Computed values

Crystal; Space group; System; Theory; Remark; Result
Pd6AuCu2Sn3; #47; -2.25% equibiaxial strain in (010); HSEsol+SOC; -; density of states within about 0.4 eV of the Fermi energy 0.368 states/eV per atom
Ni12AlSb3; #123; -; DFT-PBEsol; -; "density of states within about 0.4 eV of the Fermi energy 0.680 states/eV per atom; G_H 85.76 GPa; polycrystalline Young's modulus (Hill) 224.6 GPa; c11 294.5 GPa; c12 142.5 GPa; c13 153.9 GPa"
SrCa5Pt3Li3; #8; -; DFT (r2SCAN); doubtful: the average over energy may be far from the value at the Fermi level itself, and can even change the other way; density of states within about 0.4 eV of the Fermi energy 0.516 states/eV per atom
AgSn2InTe4; #74; Imma-ordered, unlike-pair fraction 46%; DFT-PBEsol; -; "density of states within about 0.4 eV of the Fermi energy 0.369 states/eV per atom; energy relative to the P2/m ordering -0.802 meV atom⁻¹"
ZrNbFe2P2; #31; sheared by +4.5% between the [001] and [010] axes; optB88-vdW; doubtful: the average over energy may be far from the value at the Fermi level itself, and can even change the other way; density of states within about 0.4 eV of the Fermi energy 0.657 states/eV per atom
Ta2Cr2AlC3; #194; +1% equibiaxial strain in (0001); DFT (r2SCAN); -; "density of states within about 0.4 eV of the Fermi energy 0.241 states/eV per atom; spin polarization around the Fermi energy -5.95 %; max. atomic spin moment m_s 1.737 μB"
Ti12Cu3Ni; I4/mmm; +2% uniaxial strain along [110]; optB88-vdW; -; density of states within about 0.4 eV of the Fermi energy 1.101 states/eV per atom
Hf3TaSe8; #164; -; r²SCAN+rVV10; -; density of states within about 0.4 eV of the Fermi energy 0.233 states/eV per atom
ordered AgAl0.75Ga0.25Te2; #8; [001] axis strained by -4.5%, remaining dimensions unchanged; AM05; -; density of states within about 0.4 eV of the Fermi energy 0.093 states/eV per atom
NdRh6Ge4; #187; external pressure of 4 GPa; DFT (r2SCAN); -; density of states within about 0.4 eV of the Fermi energy 0.386 states/eV per atom
Co2Ru4Ni6Cu3; #12; uniaxial strain ε = -1.5% along [010]; N12; -; "density of states within about 0.4 eV of the Fermi energy 1.241 states/eV per atom; spin polarization around the Fermi energy -6.44 %; max. atomic spin moment m_s 0.592 μB"
Nb2CrFe3; #194; -; DFT-PBEsol; -; "density of states within about 0.4 eV of the Fermi energy 1.354 states/eV per atom; spin polarization around the Fermi energy -11.36 %; G_H 99.71 GPa; polycrystalline Young's modulus (Hill) 263.7 GPa; c11 401.5 GPa; c12 190.1 GPa"
Pb7Bi3O2; #139; -; DFT-PBEsol; doubtful; density of states within about 0.4 eV of the Fermi energy 0.328 states/eV per atom
Y3Cu4As4; #71; -; HSEsol; -; density of states within about 0.4 eV of the Fermi energy 0.324 states/eV per atom
Ca2LuCo7P3; #119; -; BLYP; -; "density of states within about 0.4 eV of the Fermi energy 1.109 states/eV per atom; spin polarization around the Fermi energy -15.23 %; max. atomic spin moment m_s 0.817 μB"
Zr6MnAu; #47; -; WC; -; density of states within about 0.4 eV of the Fermi energy 1.084 states/eV per atom
Pd8AuGe2; C2/m; +3% biaxial strain in the (001) plane; DFT (r2SCAN); -; "density of states within about 0.4 eV of the Fermi energy 0.442 states/eV per atom; E(ε) − E(0) 13.72 meV atom⁻¹; average of the two in-plane principal stresses (tension taken as positive) 4.349 GPa"
Mg2Ge3ZnS6; P2/m; at 6 GPa; r²SCAN+rVV10; -; density of states within about 0.4 eV of the Fermi energy 0.047 states/eV per atom
MnCoP2; #123; external pressure of 6 GPa; DFT (r2SCAN); -; "density of states within about 0.4 eV of the Fermi energy 0.724 states/eV per atom; G_H 97.90 GPa; polycrystalline Young's modulus (Hill) 259.4 GPa; Voigt-Reuss-Hill Poisson ratio ν_VRH 0.325; v_L (polycrystal) 7.306 km/s; shear sound speed (polycrystalline) 3.720 km/s"
HfCrAl6; #123; 120-degree spiral spin configuration; DFT-PBEsol; -; "density of states within about 0.4 eV of the Fermi energy 0.433 states/eV per atom; max. atomic spin moment m_s 1.398 μB"
ordered In1.5Al1.5N2As; #156; -; DFT (LDA); -; density of states within about 0.4 eV of the Fermi energy 0.150 states/eV per atom
Al9Tl3N2; #164; -; HSEsol; -; density of states within about 0.4 eV of the Fermi energy 0.299 states/eV per atom
BaCr2GaO8; #147; spin-paired calculation; TM; -; density of states within about 0.4 eV of the Fermi energy 0.762 states/eV per atom
Cu2Cr3SbS8; #166; -; PBEsol+SOC; -; "density of states within about 0.4 eV of the Fermi energy 0.377 states/eV per atom; max. atomic spin moment m_s 2.810 μB; maximum absolute site-resolved orbital moment m_orb 0.023 μB"
CsUAuTe3; Cmcm; +1.2% biaxial strain in the (010) plane; DFT-PBEsol; -; "density of states within about 0.4 eV of the Fermi energy 1.067 states/eV per atom; spin polarization around the Fermi energy 99.12 %; max. atomic spin moment m_s 2.053 μB; E(ε) − E(0) 1.679 meV atom⁻¹; average of the two in-plane principal stresses (tension taken as positive) 0.648 GPa"
Ti3O; #155; -; DFT (r2SCAN); -; density of states within about 0.4 eV of the Fermi energy 0.679 states/eV per atom
Mg6MnAs2; #189; P-62m-ordered, unlike-pair fraction 50%; r²SCAN+SOC; -; "density of states within about 0.4 eV of the Fermi energy 0.403 states/eV per atom; max. atomic spin moment m_s 3.971 μB; maximum absolute site-resolved orbital moment m_orb 0.009 μB"
Co6NiTa2V2; #156; -3% equibiaxial strain in (0001); DFT-PBEsol; -; "density of states within about 0.4 eV of the Fermi energy 0.834 states/eV per atom; E(ε) − E(0) 34.03 meV atom⁻¹; average of the two in-plane principal stresses (tension taken as positive) -15.54 GPa"
W6Si3C2N; #3; +0.5% equibiaxial strain in (001); DFT (r2SCAN); -; density of states within about 0.4 eV of the Fermi energy 0.439 states/eV per atom
W2Ti2S3Te5; P3m1; -; rVV10; -; density of states within about 0.4 eV of the Fermi energy 0.484 states/eV per atom
HfScIr2; #225; -; DFT (r2SCAN); -; density of states within about 0.4 eV of the Fermi energy 0.677 states/eV per atom
Co3Ga2Al; #139; I4/mmm-ordered, unlike-pair fraction 67%; WC; -; density of states within about 0.4 eV of the Fermi energy 0.586 states/eV per atom